First-principles data

Q: What does r²SCAN give for the (11-20) face of Ag-Al compound AgAl₆ (R-3m) (slab thickness = 5.7 Å) (remark: doubtful)?
A: The D(E) averaged from about 0.2 eV below to about 0.2 eV above E_F is 0.430 states/eV per atom.

Task: estimate the HSE06 result for the gadolinium copper germanide GdCuGe (P6₃/mmc).
Answer: D(E) averaged from about 0.2 eV below to about 0.2 eV above E_F 0.179 states/eV per atom, spin polarisation near the Fermi level 61.56 % and largest local magnetic moment (spin contribution) 7.106 μB